Ti3O3N2 in Cmcm, interstitial N, in equilibrium with the phases into which the crystal would decompose by r²SCAN with HSE06 band edges (remark: further charges may be stable) → E<sub>f</sub>(q = +3, E<sub>F</sub> = E<sub>VBM</sub>) -1.98 eV, E<sub>f</sub>(q = +2, E<sub>F</sub> = E<sub>VBM</sub>) -0.26 eV, E<sub>f</sub>(q = -1, E<sub>F</sub> = E<sub>VBM</sub>) 4.26 eV
Cl5 Hg1 Pb1 Tl1 in C2/c, monoclinic by r²SCAN+rVV10 → thallium electric field gradient (EFG) asymmetry parameter 0.15, main component V<sub>zz</sub> of the EFG tensor at Hg -11.1 ×10²¹ V/m², mercury electric field gradient (EFG) asymmetry parameter 0.44
Ce1 Hf3 O8 in P1, triclinic, cerium-site gadolinium by r²SCAN with HSE06 band edges (remark: 4f levels left out) → (0/−) level relative to the valence band maximum 0.86 eV, (0/−) level's depth below the conduction band minimum 2.80 eV
CuCdAlTe3 in Cm, interstitial H by HSE06 → (+/−) level relative to the valence band maximum 0.37 eV, (+/−) level's depth below the conduction band minimum 1.14 eV
2D heterostructure Bi<sub>2</sub>Te<sub>2</sub>Se/MgPSe<sub>3</sub> by r²SCAN+rVV10 → potential step due to the interface dipole 0.056 eV
Br1 Eu2 Ni2 in P-6m2, hexagonal by r2SCAN → worst-axis resistivity scaling figure of merit ρ<sub>0</sub> × λ 283 ×10⁻¹⁶ Ω m², current spin polarization -57 %
Hf3 O8 Ti1 in P-1, triclinic, titanium-site niobium, Δμ at the growth limit of lowest defect ΔH<sub>f</sub> by r²SCAN with HSE06 band edges (remark: further charges may be stable) → ΔH<sub>f</sub> (E<sub>F</sub> = E<sub>VBM</sub> + E<sub>g</sub>/2) -1.22 eV
alpha-KHF<sub>2</sub> in I4/mcm, tetragonal, native hydrogen interstitial, Δμ at the growth limit of lowest defect ΔH<sub>f</sub> by r²SCAN with HSE06 band edges → ΔH<sub>f</sub> (E<sub>F</sub> = E<sub>VBM</sub> + E<sub>g</sub>/2) 1.01 eV
Co1 Ir1 La1 P2 in I-4m2, tetragonal by r2SCAN → lanthanum electric field gradient (EFG) asymmetry parameter 0.09
Ca<sub>3</sub>Ga<sub>2</sub>Ge<sub>3</sub>O<sub>12</sub> garnet, for T = 600 K by r2SCAN → frequency at which the normalised accumulated lattice thermal conductivity for 100 nm crystallites reaches 50% 75 1/cm, frequency at which the normalised accumulated lattice thermal conductivity for 100 nm crystallites reaches 90% 205 1/cm
In2 Mg1 Pd1 Pt2 Zr3 in Amm2, orthorhombic by r2SCAN → main component V<sub>zz</sub> of the EFG tensor at Pt 32.0 ×10²¹ V/m², platinum electric field gradient (EFG) asymmetry parameter 0.40
Ir1 La2 Zn16 in R3m, rhombohedral, 193Ir nuclear gamma resonance (NGR) spectrum by r2SCAN → Mössbauer quadrupole splitting of iridium 0.19 mm/s
Ba5 Bi1 Sn2 in I4/mcm, tetragonal by r2SCAN → bismuth 6s band centre (filled states only, valence band top at zero) -10.24 eV, bismuth 6p band centre (filled states only, valence band top at zero) -1.77 eV
Mn1 Na2 Pa2 Se6 in C2/m, monoclinic by HSE06 → theoretical minimum direct energy gap 2.04 eV
Au1 Co1 La8 Rh2 in P2/m, monoclinic, 197Au nuclear gamma resonance (NGR) spectrum by r2SCAN → Mössbauer quadrupole splitting of gold -2.90 mm/s, main component V<sub>zz</sub> of the EFG tensor at Au -24.2 ×10²¹ V/m², gold electric field gradient (EFG) asymmetry parameter 0.91
F-terminated diamond(001) with a TaN overlayer by r2SCAN → interface energy -3.33 J/m2
As2 Ge3 P1 in C2/m, monoclinic by r²SCAN+SOC (remark: The undoped crystal's own electrons and holes change the coefficient by 10 μV/K or more up to 10¹⁸ per cm³ at 600 K and up to 10¹⁹ at 900 K, and the second set's often at heavier doping and lower temperature too. Those values hang on the gap, and on giving electrons and holes the same relaxation time. r2SCAN usually makes a gap too narrow. HSE06 gives these bands a gap of 0.98 eV) → σ/τ (undoped, best-conducting axis, 300 K) 9.5e-06 ×10¹⁸ per Ω m s, undoped σ/τ along the second-best conducting axis at 300 K 4.7e-06 ×10¹⁸ per Ω m s
tetragonal MoO<sub>2</sub>, Mo 3d photoelectron line, reference: molybdenum, in space group 229 by r2SCAN → XPS binding energy referenced to E<sub>F</sub> 229.08 eV, core-level shift (CLS) 1.18 eV, final-state contribution to the core-level shift 0.06 eV
Co3 Ir4 Rh2 in C2/m, monoclinic by r²SCAN+SOC → m<sub>L</sub>(Rh) with the spin axis along [1 0 0.53] 0.024 μ_B, orbital magnetic moment of rhodium with spins along the b axis 0.027 μ_B
Co1 O7 P2 in P-1, triclinic by r²SCAN+U → cobalt 3d band centre (filled states only, valence band top at zero) -3.75 eV, phosphorus 3p band centre (filled states only, valence band top at zero) -5.47 eV, oxygen 2p band centre (filled states only, valence band top at zero) -3.05 eV
Au1 Ba5 Ni1 in C2/c, monoclinic, 197Au nuclear gamma resonance (NGR) spectrum by r2SCAN → Mössbauer quadrupole splitting of gold -3.30 mm/s, main component V<sub>zz</sub> of the EFG tensor at Au -31.0 ×10²¹ V/m², gold electric field gradient (EFG) asymmetry parameter 0.17
Cu7 Si1 in Fm-3m, cubic by r2SCAN → ħω of the lowest plasmon 13.92 eV
Ag1 Ba1 Ca2 in P4/mmm, tetragonal by r2SCAN → magnetic moment per atom 0.00 μ_B/atom
Mn4 Nb1 Rh1 in F-43m, cubic by r2SCAN → Curie-Weiss temperature θ<sub>CW</sub> -2010 K
Ba2 Ir1 N2 Rh1 in Pmmm, orthorhombic, 193Ir nuclear gamma resonance (NGR) spectrum by r2SCAN → Mössbauer quadrupole splitting of iridium -8.89 mm/s, main component V<sub>zz</sub> of the EFG tensor at Ir -57.6 ×10²¹ V/m², iridium electric field gradient (EFG) asymmetry parameter 0.09
Ir1 Rh3 Y4 in P4/mmm, tetragonal by r2SCAN → color coordinate a* 7
C<sub>24</sub>H<sub>16</sub>Cd<sub>2</sub>N<sub>18</sub> in P-1, triclinic by r²SCAN+rVV10 shifted to the HSE06 gap → direct absorption edge (α = 10 μm⁻¹) 3.09 eV
Co3 Lu1 in R-3m, rhombohedral by r2SCAN → magnetic moment per atom 1.06 μ_B/atom
Sc2Mg3Ag2Au in P-4m2, 197Au Mössbauer spectrum by r2SCAN → Mössbauer quadrupole splitting of gold 0.32 mm/s, main component V<sub>zz</sub> of the EFG tensor at Au 3.06 ×10²¹ V/m², gold electric field gradient (EFG) asymmetry parameter 0.00
Fe1 Mo1 Pt1 Rh1 in I-4m2, tetragonal by r2SCAN → main component V<sub>zz</sub> of the EFG tensor at Rh -0.09 ×10²¹ V/m², rhodium electric field gradient (EFG) asymmetry parameter 0.00, main component V<sub>zz</sub> of the EFG tensor at Pt -0.41 ×10²¹ V/m², platinum electric field gradient (EFG) asymmetry parameter 0.00
HoRe2 in P63/mmc by r2SCAN → ħω of the lowest plasmon 17.06 eV
Ta(110) deposited on PdSe<sub>2</sub>(001) by r²SCAN+rVV10 with HSE06 band edges (remark: this method failed a lab check: a barrier's change between two metals on one substrate) → electron injection barrier 0.39 eV